Computed values

HSEsol run on CuGePTe [R3m] finished: volume = 22.4 Å³ per atom